DFT results

HSE06 hybrid DFT run on anatase TiO2 (I41/amd), (110) surface, 9.3 Å film finished: E_vac − E_CBM = 3.91 eV [experiment: TiO2 (anatase, I41/amd): electron affinity 3.9 eV]
SCAN run on BaHg (Pm-3m), neutral Hg vacancy, Ba-rich environment, 32 atoms per supercell (remark: doubtful: it includes the strain energy of another functional's geometry) finished: defect formation energy = -0.03 eV